monoclinic NdSb3Te6 (#11)
functional: r²SCAN+rVV10
heat of formation: -0.5 eV per atom

orthorhombic HfSr2S4 (#61)
functional: r²SCAN+rVV10
heat of formation: -2.2 eV per atom

Ruddlesden-Popper SnBa2O4
functional: r²SCAN
heat of formation: -2.6 eV per atom

InSiS3 (P-31m)
functional: r²SCAN+rVV10
heat of formation: -0.7 eV per atom

orthorhombic SrLiGe2 (#62)
functional: r²SCAN
heat of formation: -0.6 eV per atom

orthorhombic Hf2La2O7 (#40)
functional: r²SCAN
heat of formation: -3.8 eV per atom

BaPo (Fm-3m)
functional: r²SCAN+rVV10
heat of formation: -1.9 eV per atom

half-Heusler CuMgSb (#216)
functional: r²SCAN
heat of formation: -0.3 eV per atom

rhombohedral VF3 (#167)
functional: HSE06
heat of formation: -3.4 eV per atom
lab value: formation enthalpy = -319 kcal/mol (298 K)

CsCrV2O7 (P2/c)
functional: HSE06
heat of formation: -2.4 eV per atom

orthorhombic TlAuCa (#62)
functional: r²SCAN
heat of formation: -0.6 eV per atom

tetragonal MgLiAs (#129)
functional: r²SCAN+rVV10
heat of formation: -0.9 eV per atom

tetragonal Nb2La3N6 (#139)
functional: r²SCAN
heat of formation: -1.6 eV per atom

tetragonal Cr2Sr3O7 (#139)
functional: r²SCAN+U
heat of formation: -2.7 eV per atom

orthorhombic NaTeF5 (#62)
functional: r²SCAN+rVV10
heat of formation: -2.5 eV per atom

Ba4OF6 (P63mc)
functional: HSE06
heat of formation: -3.7 eV per atom

Ti4Tc3Pt (Pmmm)
functional: r²SCAN
heat of formation: -0.7 eV per atom

tetragonal Nb5Si3 (#140)
functional: r²SCAN
heat of formation: -0.7 eV per atom
lab value: formation enthalpy = -485.3 kJ/mol (298 K)

tetragonal Al2BaTe4 (#125)
functional: r²SCAN
heat of formation: -1.1 eV per atom

tetragonal Pd2LaSb2 (#129)
functional: r²SCAN
heat of formation: -1.0 eV per atom

cubic Al2Ni6Y3 (#229)
functional: r²SCAN
heat of formation: -0.5 eV per atom

Ti4CoBi2 (I4/mcm)
functional: r²SCAN
heat of formation: -0.3 eV per atom

δ-TaN (#225)
functional: r²SCAN
heat of formation: -1.0 eV per atom
lab value: TaN (phase not stated): formation enthalpy = -58.2 kcal/mol (298 K)

monoclinic Mn3OF5 (#12)
functional: r²SCAN+U
heat of formation: -2.7 eV per atom

orthorhombic MnGdO3 (#62)
functional: r²SCAN+U
heat of formation: -3.0 eV per atom

tetragonal Al2Co3Fe (#123)
functional: r²SCAN
heat of formation: -0.4 eV per atom

Y6Ir5 (Immm)
functional: r²SCAN
heat of formation: -0.8 eV per atom

orthorhombic V2Ca3O7 (#36)
functional: r²SCAN+U
heat of formation: -3.0 eV per atom

tetragonal GaAg2BSe4 (#82)
functional: r²SCAN+rVV10
heat of formation: -0.3 eV per atom

monoclinic Ni9Mg2O13 (#8)
functional: r²SCAN
heat of formation: -1.4 eV per atom

triclinic BeLiBO3 (#2)
functional: r²SCAN
heat of formation: -2.7 eV per atom

beta′-NiLiPO4
functional: r²SCAN+U
heat of formation: -2.3 eV per atom